Calculated properties

(101) surface of α-cristobalite SiO2 with 4.9 Q³ silanols/nm², band of the umbrella of CH3 bonded to O (one mode per cell) at the reacting site after the step O-H* + Hf(MeCp)2Me(OMe) → O-Hf(MeCp)Me(OMe)* + MeCpH, 1.6 nm² supercell by r2SCAN+rVV10 (remark: such values missed their lab check in r2SCAN+rVV10; the product may have lower forms) -> harmonic normal-mode frequency 1466 cm^-1, harmonic frequency with H replaced by D 1092 cm^-1
β-Si3N4(0001) covered with NH2 (6.0 nm⁻²) and NH (6.0 nm⁻²), band of the C-N stretch of N bonded to C and Mo (mixed with the rock of CH3 bonded to C; skeletal bend at C bonded to three C and N; the lower in wavenumber of 2 such; one mode per cell) at the reacting site after the step N-H* + Mo(NtBu)2(NMe2)2 → N-Mo(NtBu)2(NMe2)* + HNMe2, 1.5 nm² supercell by rev-vdW-DF2 (remark: such values missed their lab check in r2SCAN+rVV10; the product may have lower forms) -> harmonic normal-mode frequency 1177 cm^-1